{"compound": "hafnium iron cobalt boride (HfFeCoB2)", "space_group": "I-4m2, #119", "method": "r²SCAN", "color coordinate L*": 78, "CIE a*": 0.00, "CIELAB yellow-blue coordinate b*": 2, "C* (CIELAB color)": 2}
{"compound": "Zr2Cu2Sn intermetallic", "space_group": "P4/mbm, #127", "method": "r²SCAN", "color coordinate L*": 76, "CIE a*": 0.00, "CIELAB yellow-blue coordinate b*": 0.00, "C* (CIELAB color)": 0.00}
{"compound": "MoRh6Zn5 intermetallic", "space_group": "Cmmm, #65", "method": "r²SCAN", "color coordinate L*": 82, "CIE a*": 0.00, "CIELAB yellow-blue coordinate b*": 0.00, "C* (CIELAB color)": 0.00}
{"compound": "RuInSn2 intermetallic", "space_group": "Cmcm, #63", "method": "r²SCAN", "color coordinate L*": 77, "CIE a*": -1, "CIELAB yellow-blue coordinate b*": -1, "C* (CIELAB color)": 2}
{"compound": "Ta5Mn4Pd", "space_group": "P4/mmm", "method": "r²SCAN", "color coordinate L*": 80, "CIE a*": 0.00, "CIELAB yellow-blue coordinate b*": 0.00, "C* (CIELAB color)": 0.00}
{"compound": "TiNbMnFe intermetallic", "space_group": "F-43m, #216", "method": "r²SCAN", "color coordinate L*": 83, "CIE a*": -3, "CIELAB yellow-blue coordinate b*": -1, "C* (CIELAB color)": 3}
{"compound": "LaAu4Ga4", "space_group": "P42/nmc", "method": "r²SCAN", "color coordinate L*": 83, "CIE a*": 0.00, "CIELAB yellow-blue coordinate b*": 0.00, "C* (CIELAB color)": 0.00}
{"compound": "YSc3Ag2 intermetallic", "space_group": "Pmc21, #26", "method": "r²SCAN", "color coordinate L*": 75, "CIE a*": 2, "CIELAB yellow-blue coordinate b*": 0.00, "C* (CIELAB color)": 2}
{"compound": "calcium ytterbium nickel germanide (CaYbNi4Ge2)", "space_group": "P-6m2, #187", "method": "r²SCAN", "color coordinate L*": 74, "CIE a*": 5, "CIELAB yellow-blue coordinate b*": 3, "C* (CIELAB color)": 6}
{"compound": "Hf2Ni2Pd2InAl", "space_group": "P-4m2, #115", "method": "r²SCAN", "color coordinate L*": 70, "CIE a*": 2, "CIELAB yellow-blue coordinate b*": 1, "C* (CIELAB color)": 2}
{"compound": "palladium gold telluride (Pd4AuTe)", "space_group": "Cmmm, #65", "method": "r²SCAN", "color coordinate L*": 83, "CIE a*": -2, "CIELAB yellow-blue coordinate b*": 5, "C* (CIELAB color)": 6}
{"compound": "Sc8Rh2Al intermetallic", "space_group": "Imm2, #44", "method": "r²SCAN", "color coordinate L*": 76, "CIE a*": 0.00, "CIELAB yellow-blue coordinate b*": 7, "C* (CIELAB color)": 7}